{"formula": "W_Ga with an additional H near the a-SiO₂/a-InGaZnO₄ interface, model 2", "case": "2.5 Å from interface 1 on the amorphous InGaZnO₄ side", "xc": "DFT-HSE06", "remark": "one site in one model; the passivant doesn't stay bonded at the defect; its depth differs with its charge", "net spin moment (charge state +2) [μB]": 0.00}
{"formula": "near-interface Si dangling bond with three C back-bonds at nitrided SiO₂ on polar-face 4H-SiC", "case": "0.7 Å into the 4H-SiC from interface 1, the Si face, (0001), of 4H-SiC against nitrided SiO2", "xc": "DFT-HSE06", "remark": "one site in one model", "net spin moment (charge state -1) [μB]": 0.00, "length of the Si atom's shortest bond, to C (charge state -1) [Å]": 2.003, "intrinsic atomic orbital (IAO) charge of the Si atom (charge state -1) [e]": 0.25}